First-principles data

SrAlS$_2$F in P4/mmm, #123 by DFT-r2SCAN → calculated band gap 0.79 eV
wurtzite AlAs in P63mc, on the lattice of GaAs by PBEsol0 → calculated band gap 3.02 eV; vs lab value: unstrained AlAs (cubic, F-43m): band gap 2.16 eV (indirect)
SnGeTe2 in R-3m by DFT-PBE (remark: doubtful: the gap is so narrow that the bands may be crossed or inverted) → calculated band gap 0.13 eV
TaMoS$_4$ in P$\bar{6}$m2, #187, biaxial ε$_∥$ = -1.5%, (0001) plane by DFT-PBE → calculated band gap 0.00 eV